Simulation summary

La₂ThN₃ [I4/mmm] / DFT-PBE / enthalpy of formation -1.40 eV atom⁻¹
Zn₃PI₃ [Pm] / r2SCAN+rVV10 / enthalpy of formation -0.54 eV atom⁻¹
MgF₂ [Pnma] / DFT-r2SCAN / enthalpy of formation -3.77 eV atom⁻¹ [observed: MgF2 (P42/mnm): formation enthalpy -1123.4 kJ/mol (298 K)]
BaAl₄ [I4/mmm] / DFT-r2SCAN / enthalpy of formation -0.28 eV atom⁻¹ [observed: formation enthalpy -28 kcal/mol (298 K)]
V-phase Ti₄Ni₄Si₇ / DFT-r2SCAN / enthalpy of formation -0.72 eV atom⁻¹
La₂TeF₄ [R-3m] / DFT-r2SCAN / enthalpy of formation -3.90 eV atom⁻¹
NbO₂Cl [P4/nmm] / r2SCAN+D4 / enthalpy of formation -2.40 eV atom⁻¹
Ca(NH₂)₂ [C2/m] / r2SCAN+rVV10 / enthalpy of formation -0.70 eV atom⁻¹ [observed: Ca(NH2)2 (I41/amd): formation enthalpy -91.6 kcal/mol, or -0.567 eV/atom (298 K)]
CsLiLu2O4 [P63mc] / DFT-r2SCAN / enthalpy of formation -2.97 eV atom⁻¹
Ni₂GaSb₂ [P-3m1] / DFT-r2SCAN / enthalpy of formation -0.20 eV atom⁻¹
CeOs₂RhB₂ [Cmmm] / DFT-r2SCAN / enthalpy of formation -0.55 eV atom⁻¹
YAlO₃ [R-3c] / DFT-r2SCAN / enthalpy of formation -3.61 eV atom⁻¹ [observed: YAlO3 (perovskite, Pnma): formation enthalpy -1813.4 kJ/mol (298 K)]
CsHS [I4/m] / r2SCAN+rVV10 / enthalpy of formation -0.97 eV atom⁻¹ [observed: CsHS (Pm-3m): formation enthalpy -263.2 kJ/mol]
LiBaPdGe [P21/m] / DFT-PBE / enthalpy of formation -0.55 eV atom⁻¹
Ca2(PO4)Cl [Pbcm] / DFT-r2SCAN / enthalpy of formation -3.12 eV atom⁻¹
delafossite CuAlO₂ [R-3m] / r2SCAN+rVV10 / enthalpy of formation -2.34 eV atom⁻¹
MgAl₂Se₄ [R-3m] / HSE06+D3 / enthalpy of formation -1.10 eV atom⁻¹
LaGeI [R-3m] / r2SCAN+rVV10 / enthalpy of formation -1.29 eV atom⁻¹
ZrAuGa [P-6m2] / r2SCAN+rVV10 / enthalpy of formation -0.68 eV atom⁻¹
K2NiF4-type Sr₂CoO₄ / DFT-r2SCAN / enthalpy of formation -2.30 eV atom⁻¹
BaAlSi [P63/mmc] / DFT-PBE / enthalpy of formation -0.40 eV atom⁻¹
Y₂MgTe₄ [R-3m] / r2SCAN+rVV10 / enthalpy of formation -1.42 eV atom⁻¹
ZrAs₂O₇ [P2₁/c] / DFT-r2SCAN / enthalpy of formation -2.05 eV atom⁻¹
RbAu₅Sn₄ [P-3m1] / DFT-PBE / enthalpy of formation -0.18 eV atom⁻¹